[rVV10] TaWMoS6 [P3m1, #156], +1.5% biaxial strain in the (0001) plane, other dimensions held: near-Fermi-level density of states (DOS, window half-width ≈ 0.2 eV) = 0.289 states/eV per atom, elastic strain energy = 6.971 meV per atom, average in-plane stress (tensile positive) = 3.780 GPa
[DFT (PBE)] LuNbSi2 [Pmc21, #26], on the lattice of ScNbSi2: near-Fermi-level density of states (DOS, window half-width ≈ 0.2 eV) = 0.239 states/eV per atom
[DFT (PBE)] Cu3Au-type ZrIr3: near-Fermi-level density of states (DOS, window half-width ≈ 0.2 eV) = 0.713 states/eV per atom, average Fermi velocity = 4.996 10⁵ m/s, intraband plasma frequency ωp (isotropic average) = 6.062 eV, directionally averaged resistivity–mean free path product = 8.150 10⁻¹⁶ Ω m²
[RPBE] CuInO2 [P3m1, #156]: near-Fermi-level density of states (DOS, window half-width ≈ 0.2 eV) = 0.430 states/eV per atom, average Fermi velocity = 1.924 10⁵ m/s
[DFT-LDA] OsO3 [Pm-3m, #221]: near-Fermi-level density of states (DOS, window half-width ≈ 0.2 eV) = 0.351 states/eV per atom, average Fermi velocity = 7.506 10⁵ m/s
[DFT (PBEsol)] Mo2CoNiSi2 [R-3m, #166], +1% biaxial strain in the (0001) plane: near-Fermi-level density of states (DOS, window half-width ≈ 0.2 eV) = 0.631 states/eV per atom, elastic strain energy = 2.061 meV per atom, average in-plane stress (tensile positive) = 2.767 GPa
[DFT (PBEsol)] CsCl-type RhAl, at 2.5 GPa: near-Fermi-level density of states (DOS, window half-width ≈ 0.2 eV) = 0.261 states/eV per atom, average Fermi velocity = 5.768 10⁵ m/s, intraband plasma frequency ωp (isotropic average) = 4.942 eV, directionally averaged resistivity–mean free path product = 16.96 10⁻¹⁶ Ω m²
[MS2] B2 AuLi: near-Fermi-level density of states (DOS, window half-width ≈ 0.2 eV) = 0.248 states/eV per atom, average Fermi velocity = 11.25 10⁵ m/s